Calculated properties

An O atom (bonded to 3 Ga; 2.98 Å from the defect) at an O vacancy (charge +2; the missing O was bonded to 1 In and 2 Ga; nearest metals Ga at 2.3 Å, Ga at 2.3 Å, Ga at 2.6 Å, Ga at 2.8 Å and In at 3.1 Å) in a-InGaO (In:Ga = 1:1) was studied in r2SCAN meta-GGA (remark: not checked against measurements; a learned potential made the glass; without the cell's charged background, about 0.2 eV higher per unit of positive charge; with the core hole its sign may differ), where its O 1s binding energy shift in the initial-state approximation, relative to the O mean in the pristine film equals 0.29 eV and its initial-state oxygen 1s core-electron binding energy minus that of the same atom without the defect equals 0.43 eV.